Calculated properties

| compound | space group | case | method | remark | result |
|---|---|---|---|---|---|
| gaseous Ta(NtBu)(NEtMe)3 | - | name: (tert-butylimido)tris(ethylmethylamido)tantalum (TBTEMT) | binary-encounter-Bethe (BEB) theory on Hartree-Fock orbitals with an ωB97M-V threshold | not checked against measurements; Hartree-Fock's electronic state may differ from DFT's | total electron-impact ionization cross section at 8 eV 0.110 Å²; total electron-impact ionization cross section at 10 eV 0.828 Å²; total electron-impact ionization cross section at 12 eV 2.25 Å²; total electron-impact ionization cross section at 15 eV 5.98 Å²; total electron-impact ionization cross section at 20 eV 16.1 Å²; total electron-impact ionization cross section at 30 eV 31.5 Å² |
| bare Ru(0001) surface | - | reaction Ru(EtCp)2 → C14H17Ru* + H* (by C-H scission; Ru(EtCp)2 = bis(ethylcyclopentadienyl)ruthenium), simulation cell cross-section 1.01 nm² | r2SCAN+rVV10 | this method missed its lab check on barriers; a higher saddle may lie on the way; crowded by its periodic images | transition-state energy (relative to the separated reactants) -2.29 eV |
| amorphous Ta2O5 with 4.7 OH/nm² | - | reaction O-H* + MoO2Cl2 → O-MoO2Cl* + HCl at a full inhibitor layer of (dimethylamino)trimethylsilane (bound by SiMe3(NMe2) + H* → SiC3H9* + C2H7N; 3.9 per nm²), less one molecule per cell,, simulation cell cross-section 1.27 nm² | r2SCAN+rVV10 | not checked against measurements; one patch of a glass that a learned potential made; the slab has a lower form | transition-state energy (relative to the separated reactants) 0.03 eV; activation barrier (from the adsorbed state) 0.84 eV; shift of the transition-state energy by the inhibitor (inhibited less uninhibited surface, each at its best site) 1.28 eV; reaction energy (from the separated reactants to the adsorbed products) -0.60 eV; reaction energy (from the separated reactants to the separated products) -0.26 eV |
| tantalum mononitride | Fm-3m | random substitution of nitrogen by hydrogen, 12.0 defects per 100 lattice sites, i.e. 24% of the N sublattice, static lattice, directionally averaged | LDA + Kubo-Greenwood on PBEsol geometries | not checked against measurements; the perfect host distorts too; part may come from the host's own distortion | residual resistivity 132 μΩ cm; residual resistivity per defect concentration 11 μΩ cm per % of sites |
| amorphous Al2O3 with 7.2 OH/nm² | - | reaction O-[C3H9Si]* + MoOCl4 → O-MoOCl3* + [C3H9Si]Cl at a full inhibitor layer of (dimethylamino)trimethylsilane (bound by SiMe3(NMe2) + H* → SiC3H9* + C2H7N; 2.7 per nm²), less one molecule per cell,, at a gas pressure of 10 Pa, in a 1.11 nm² simulation cell | transition-state theory on HSE06-D3(BJ)//r2SCAN+rVV10 | not checked against measurements; one patch of a glass that a learned potential made; the slab has a lower form; with estimated vibrations | log10 of the rate constant of the reaction from the adsorbed state in s⁻¹ (400 °C) 4.4 |
| beta-trisilicon tetranitride | P63/m | complex of substitutional C on the Si site and substitutional C on the Si site, charge +1, Cs symmetry, local vibrational mode: the highest of 5, mainly a stretch of N-C | PBEsol at r2SCAN's lattice | - | harmonic wavenumber 1304 cm-1 |
| tantalum monocarbide | Fm-3m | one O atom captured by the C monovacancy, nearest neighbors of O: 6 Ta | r2SCAN | - | shortest O-Ta distance 2.38 Å; distance of O from the nearest ideal C site (a vacated one) 0.00 Å |
| gaseous MoCp2F2 | - | name: bis(cyclopentadienyl)difluoromolybdenum | ωB97X-D3(BJ) | - | shortest Mo-C distance (center to ligand) 2.237 Å; longest Mo-C distance (center to ligand) 2.347 Å; Mo-F distance (center to ligand) 1.979 Å; Cp-Mo-Cp angle 139 degrees; Cp-Mo-F angle 106 degrees; F-Mo-F angle 77 degrees |
| aqueous conversion of [Ti(OH)3(H2O)3]⁺ (distorted octahedral, singlet) to [Ti(OH)3(H2O)2]⁺ (trigonal bipyramidal, singlet) | - | balanced with H2O(l) | r2SCAN-D4/SMD//B3LYP-D4 with no outer waters | not checked against measurements | standard Gibbs energy change at 25 °C 18.0 kJ/mol |
| MgNi2Sn | Fm-3m | - | PBEsol | not checked against measurements | ballistic conductance per area (across the (001) plane) 0.915 ×10¹⁵ S/m²; ballistic conductance per area (across the (110) plane) 0.921 ×10¹⁵ S/m²; ballistic conductance per area (across the (111) plane) 0.940 ×10¹⁵ S/m²; ballistic conductance per area (mean over all planes) 0.923 ×10¹⁵ S/m² |
| polar orthorhombic (Pca21) Hf0.5Zr0.5O2 with Sc on 6.25% of the cation sites and compensating vacancies on 1.56% of the O sites | - | ε = +1% (biaxial), (001) film, Hf15Zr15Sc2O63 SQS supercell, uniform P reversal, spacer and polar layers trading places | r2SCAN+rVV10 | - | mean travel of the anions relative to the cations 0.522 Å; effective charge of an anion over its travel -1.92 e |
| wurtzite AlN | P63mc | Ga on Al's site next to a vacancy of N, in its lowest form at each charge | HSE06 | not checked against measurements | lowest principal value of the elastic dipole (positive if it expands the crystal) (charge 0) -2.0 eV; middle principal value of the elastic dipole (positive if it expands the crystal) (charge 0) -0.3 eV; highest principal value of the elastic dipole (positive if it expands the crystal) (charge 0) 5.9 eV |
| bare anatase TiO2(101) | - | surface O atom (bonded to 2 Ti, and to Hf of the adsorbate; level with the adsorbate-free surface's top heavy atom; one of 2 alike) beside the adsorbed product of the step HfCl3* → HfCl2* + Cl* (earlier: HfCl4 dissociates at its bond to Cl), coverage 0.86 per nm² | HSE06 ΔSCF on r2SCAN+rVV10 geometries | its lab check passed, but had no case like this; the product may have lower forms | core-level O 1s binding energy (from the vacuum level of the adsorbate-free surface, calibrated to one measured line) 536.15 eV; core-level O 1s binding-energy shift (relative to the substrate's own line) 0.50 eV |
| pseudomorphic Ta on W(100) | - | 3 monolayers | r2SCAN+rVV10 | the slab's magnetism may be an artefact | work function 4.28 eV; shortest distance from the first layer to substrate W 2.79 Å; Bader charge per atom of the first layer 0.44 e; magnitude of the top layer's Hirshfeld spin moment per atom 0.00 μB; top layer's d-band centre relative to the Fermi level 0.78 eV |
| Cu2O(100) with 5.6 bridging OH per nm² (a model of copper's native oxide) | - | reaction O-H* + Ru(cymene)(chd) → O-Ru(cymene)(chd·H)* (Ru(cymene)(chd) = (1,3-cyclohexadiene)(p-cymene)ruthenium), 1.43 nm² cell | r2SCAN+rVV10 | - | length of the new H-C bond in the product 1.10 Å; length of the new Ru-O bond in the product 2.16 Å |
| baddeleyite-type hafnium dioxide | - | substitutional Ru on the Hf site, charge -1, spin 1/2, about C1 symmetry, nucleus: Ru with 6 O at 1.99 to 2.23 Å, part of the defect and with the most spin | DD-PBE0 on HSE06 geometries | transition-metal guests' couplings missed their lab check; the orbital term is left out, and may be large | isotropic ¹⁰¹Ru hyperfine coupling a 75.5 MHz; axial ¹⁰¹Ru hyperfine coupling b (A∥ = a + 2b) -29.8 MHz |
| tetragonal P42/nmc phase of ZrO2 with 6.25% of its cations replaced by La, one adjacent cation plane after another along the c axis of the polar phase, and 1.56% of its O atoms removed for charge neutrality | - | relaxed lattice, Zr30La2O63 simulation cell | PBEsol | the same calculation in r2SCAN+rVV10 missed its lab check | mean static permittivity (at fixed strain) 43.2; lowest principal static permittivity (at fixed strain) 23.6; middle principal static permittivity (at fixed strain) 50.7; highest principal static permittivity (at fixed strain) 55.2 |
| copper dialuminide | I4/mcm | Al vacancy | PBEsol + dilute-defect thermodynamics | the same calculation in r2SCAN missed its lab check on diffusion in compounds | effective (Arrhenius) formation energy at 300 °C (stoichiometric crystal) 1.35 eV; effective (Arrhenius) formation energy at 300 °C (0.2 at.% excess Al) 1.58 eV; effective (Arrhenius) formation energy at 300 °C (0.2 at.% excess Cu) 1.12 eV |
| gas-phase reaction Zr(OtBu)4 + HF → ZrF(OtBu)3 + tBuOH | - | - | ωB97M-V//PBE0-D3(BJ) | not checked against measurements | reaction enthalpy at 298 K -44.3 kJ/mol; Gibbs energy of reaction at 298 K and 1 bar -47 kJ/mol; Gibbs energy of reaction at 500 K and 1 bar -52 kJ/mol; Gibbs energy of reaction at 700 K and 1 bar -56 kJ/mol |
| O diffusion into the Ir(111) surface | - | θ_O = 10.3 nm⁻² (6 atoms/cell), least-bound atom, IS: lowest subsurface minimum at depth ≤ 2.15 Å, FS: lowest minimum at depth 2.15–4.3 Å, rest of the adlayer still adsorbed | rev-vdW-DF2 | not checked against measurements | overall barrier (without zero-point energy) 2.93 eV; zero-point correction to the barrier -0.03 eV; rate prefactor (300 °C) 9.1e+12 s⁻¹ |
| amorphous oxide of Ga and Zn in the atomic ratio 1:2 | - | O atom (neighbours Ga at 1.87 Å (which has 4 O), Zn at 1.91 Å (3 O), Zn at 1.96 Å (4 O); 2.8 Å from the defect) at an O vacancy (charge +1; the missing O was bonded to 4 Zn; nearest metals Zn at 1.8 Å, Zn at 2.0 Å, Zn at 2.1 Å, Ga at 2.9 Å and Zn at 3.0 Å) | HSE06 on r2SCAN geometries | not checked against measurements; a learned potential made the glass; this form is never the stable one in HSE06 | isotropic ¹⁷O hyperfine coupling -35.8 MHz; principal ¹⁷O hyperfine value (smallest in size) -26.8 MHz; principal ¹⁷O hyperfine value (middle in size) -27.3 MHz; principal ¹⁷O hyperfine value (largest in size) -53.3 MHz |
| AlHF on the mixed aluminum/nickel-terminated NiAl (110) surface | - | - | rev-vdW-DF2 | this method missed its lab check | formation energy (against Al(s) and HF(g)) -2.24 eV |
| C2H6 adsorbed on Si-terminated CoSi2(111) | - | - | r2SCAN+rVV10//rev-vdW-DF2 | the same calculation in rev-vdW-DF2 missed its lab check | adsorption energy (negative if bound) -0.21 eV; formation energy (against CH4(g) and H2(g)) 0.60 eV |
| CHCHCH* decomposition to C2H2* + CH* on an Si-terminated MnP-type RhSi(011) slab with axes labelled so that b < a < c | - | - | harmonic transition-state theory on rev-vdW-DF2 | this method missed its lab check on barriers | log10 of the forward rate constant in s⁻¹ (200 °C) -8.3; log10 of the forward rate constant in s⁻¹ (300 °C) -4.6; log10 of the forward rate constant in s⁻¹ (400 °C) -2.0; log10 of the backward rate constant in s⁻¹ (300 °C, per site at unit coverages) 5.4 |